{"formula": "C15H14F2N2O", "sg": "P2_12_12", "xc": "r²SCAN+rVV10", "cell volume per atom [Å3/atom]": 9}
{"formula": "Na3PrAc2Te6", "sg": "C2/m", "xc": "r²SCAN+rVV10", "cell volume per atom [Å3/atom]": 35}